Computed values

InGa2Al3Se3S3 in P31m by HSE06+D3 → atomic volume 24.4 Å3/atom
SrAgCu2 in R-3m by MACE-MPA-0 (machine-learned potential) → bulk modulus 44 GPa